Computed values

| Crystal | Space group | Case | Theory | Formation energy [eV/atom] | lab value |
|---|---|---|---|---|---|
| tetragonal Zr2AlSi2 | P4/mbm | - | r2SCAN | -0.7 | - |
| cubic perovskite SrTiO3 | - | - | r²SCAN+U | -3.5 | formation enthalpy -3.4666 eV/atom (298 K) |
| Ca2Pd2In | C2/c | - | r2SCAN | -0.8 | - |
| triclinic Bi24TcAs7S48 | P1 | - | r²SCAN+rVV10 | -0.3 | - |
| tetragonal YAgBi2 | P4/nmm | - | r²SCAN+rVV10 | -0.5 | - |
| rhombohedral RbTiSe2 | R-3m | - | r²SCAN+rVV10 | -1.4 | - |
| orthorhombic PrIrGe | Pnma | - | r2SCAN | -0.9 | - |
| Y3Cu4InW8O32 | C2 | no spin | HSE06 | -2.2 | - |
| monoclinic Na6Ge2Se7 | C2/c | - | r²SCAN+rVV10 | -1.0 | - |
| triclinic Gd8Lu7RhO24 | P-1 | - | r2SCAN | -3.6 | - |
| cubic PtAsS | P2_13 | - | r2SCAN | -0.4 | - |
| gamma-Bi2MoO6 | - | - | r²SCAN+rVV10 | -1.8 | - |
| rhombohedral Sc3Hf5N8 | R-3m | - | PBEsol | -2.0 | - |
| monoclinic AgHC2O2 | P2_1/c | - | r²SCAN+rVV10 | -0.5 | - |
| C15 LuNi2 | - | - | r2SCAN | -0.5 | - |
| BaCa(O2)2 | P-1 | - | r2SCAN | -2.1 | - |
| orthorhombic KAlSb4 | Pnma | - | r²SCAN+rVV10 | -0.3 | - |
| hexagonal Mg3Pt3Zn2 | P6_3/mcm | - | r2SCAN | -0.7 | - |
| monoclinic Al2Te5 | C2/m | - | optB86b-vdW | -0.3 | - |
| orthorhombic TaWMo | Fmm2 | - | r2SCAN | -0.1 | - |
| Pt2Mo-type VNi2 | Immm | - | r2SCAN | -0.2 | - |
| monoclinic AgCdAlTe3 | Cc | - | r²SCAN+rVV10 | -0.4 | - |
| Hg7CdZn8S16 | P1 | - | r²SCANh | -0.6 | - |
| rhombohedral Mg8NiAl15O32 | R-3m | - | r2SCAN | -3.1 | - |
| orthorhombic Mn2Ge | Pnma | - | r2SCAN | -0.2 | - |
| orthorhombic Cr3Ni5 | Cmmm | - | r2SCAN | 0.0 | - |
| La4Te2Br3 | P-3m1 | - | optB86b-vdW | -1.6 | - |
| triclinic Ag8Hg8CoSb7Se16 | P1 | - | r²SCAN+rVV10 | -0.1 | - |
| trigonal LiTi2Ir3 | P-3m1 | - | r2SCAN | -0.9 | - |
| tetragonal AgIn3As2Te2 | P-4m2 | - | r2SCAN | -0.4 | - |
| trigonal Y2Ag2InSn | P3m1 | - | r²SCAN+rVV10 | -0.6 | - |
| Ni3InN | Pm-3m | - | r2SCAN | -0.1 | - |